Simulation summary

compound  space group  method  result
CrB4  Pnnm  DFT (r2SCAN)  hyperbolic bandwidth 0.00 eV; CIELAB chroma 6; lightness in CIE L*a*b* colour space 72; a* 3; CIELAB yellow-blue coordinate b* -5; plasma energy (minimum over polarisation directions) 1.28 eV
CaMgCd₂  Fm3̄m  phonons alone in PBEsol, at 300 K  electron mean free path at 300 K 8.2 nm